DFT results

At the PBEsol level, zinc atoms randomly occupying ruthenium lattice sites in RuAl (Pm-3m) (Ru-site fraction 12%, overall site fraction 6.1/100) shows a d_min(Zn–Zn) of 3.01 Å, a d_min(Zn–Ru) of 2.76 Å, a d_min(Zn–Al) of 2.56 Å, a d_min(Ru–Ru) of 2.89 Å, a d_min(Ru–Al) of 2.46 Å and a d_min(Al–Al) of 2.73 Å.